Crystal  Space group  System  Method  Remark  Vertical emission energy if radiative (electron capture at charge -1) [eV]  Vertical photoionization energy (electron release from charge -2) [eV]  Vertical emission energy if radiative (hole capture at charge -2) [eV]  Vertical photoionization energy (hole release from charge -1) [eV]
orthorhombic HfO$_{2}$  Pca2$_{1}$  Mg$_{\mathrm{Hf}}$ defect, overall spin moment 1 μB when the defect charge is -1, 0 μB when it is -2  DD-r²SCAN  one charge is never the lowest (negative U); such values missed their lab check  3.79  6.59  0.29  3.08